[DFT-LDA] tetragonal NaAg₂PS₄ [I4̄2m]: theoretical smallest direct gap = 1.825 eV